First-principles data

| Crystal | Case | Method | Remark | Result |
|---|---|---|---|---|
| two-step (AB) thermal ALD of Mo on single-crystal Mo(110), A = MoO2I2, B = HCHO | doses: 10 Pa for 2 s then 100 Pa for 10 s, with 5 s purges | a mean-field microkinetic model on RPBE//rev-vdW-DF2 (worse than guessing on published processes) | this model missed its lab check; saturation is unsure, as dense layers rebuild the surface; no growth of Mo; that may be false, as this functional puts deposition too far uphill | net number of Mo atoms deposited per unit area per cycle at 200 °C 0.00 atoms/nm²; net number of Mo atoms deposited per unit area per cycle at 300 °C 0.00 atoms/nm²; net number of Mo atoms deposited per unit area per cycle at 400 °C 0.00 atoms/nm² |
| thermal ALD of Mo3Si on Si-terminated Mo3Si(110) from Mo((CH3)3CN)2(N(CH3)2)2, then Si2H6 | doses: 10 Pa for 2 s then 100 Pa for 10 s, with 5 s purges | a mean-field microkinetic model on RPBE//rev-vdW-DF2 (worse than guessing on published processes) | this model missed its lab check; growth from the precursor alone may be false; the model has no sink for the precursor's carbon, so any that stays limits growth; saturation is unsure, as dense layers rebuild the surface; no growth of Mo3Si; that may be false, as this functional puts deposition too far uphill | net number of Mo atoms deposited per unit area per cycle at 100 °C 0.00 atoms/nm²; net number of Si atoms deposited per unit area per cycle at 100 °C 0.00 atoms/nm²; net number of Mo atoms deposited per unit area per cycle at 200 °C 0.00 atoms/nm²; net number of Si atoms deposited per unit area per cycle at 200 °C 0.00 atoms/nm²; net number of Mo atoms deposited per unit area per cycle at 300 °C 0.00 atoms/nm²; net number of Si atoms deposited per unit area per cycle at 300 °C 0.00 atoms/nm² |
| thermal ALD of MoSi2 on Si-terminated tetragonal MoSi2(112) from Mo(N(CH3)2)4, then SiH3Cl | doses: 10 Pa for 2 s then 100 Pa for 10 s, with 5 s purges | a mean-field microkinetic model on r2SCAN+rVV10//rev-vdW-DF2 (worse than guessing on published processes) | this model missed its lab check; growth from the precursor alone may be false; the model has no sink for the precursor's carbon, so any that stays limits growth; unlimited, CVD-like growth from an endless supply of gas, off the film's composition, with solid Mo2C favoured | net number of Mo atoms deposited per unit area per cycle at 300 °C 18 atoms/nm²; net number of Si atoms deposited per unit area per cycle at 300 °C 0.034 atoms/nm²; net number of Mo atoms deposited per unit area per cycle at 400 °C 1200 atoms/nm²; net number of Si atoms deposited per unit area per cycle at 400 °C 0.88 atoms/nm² |